alpha-PbF2 (space group Pnma), In substituting for Pb, 1 in 8 | GGA-PBEsol | a 6.403 angstrom | cell length b 3.826 angstrom | lattice constant c 7.612 angstrom | avg. dopant–NN distance (7 neighbors) 2.414 angstrom | per-atom volume change ΔV/V_0 -1.065 %
Mg4Ag5Cd (space group P4/mmm), In substituting for Mg (site 1 of 2), 12.5% In | r²SCAN | a 3.326 angstrom | lattice constant c 16.51 angstrom | avg. dopant–NN distance (8 neighbors) 2.898 angstrom | per-atom volume change ΔV/V_0 0.991 %
Cd3SSe2 (space group R3) | r²SCAN | a 7.418 angstrom | lattice constant c 20.95 angstrom
Heusler LiPd2Ge (space group Fm-3m), Al substituting for Ge, 25% Al | r²SCAN | a 6.017 angstrom | avg. dopant–NN distance (8 neighbors) 2.602 angstrom | per-atom volume change ΔV/V_0 -0.526 %
W4S7Se (space group P3m1), substitutional phosphorus impurity at the selenium site (P_Se), 1 in 4 | PBE+D3(BJ) | a 3.172 angstrom | lattice constant c 24.21 angstrom | avg. dopant–NN distance (3 neighbors) 2.411 angstrom | per-atom volume change ΔV/V_0 -0.774 %
GeSiCSn (space group R3m) | GGA-PBE | a 3.769 angstrom | lattice constant c 18.55 angstrom
Ag3Al4 (space group I4/mmm) | GGA-PBEsol | a 2.848 angstrom | lattice constant c 28.11 angstrom
cubic Laves phase NbCr2 | GGA-PBE | a 6.946 angstrom; vs observed: a = 6.991 Å (C15)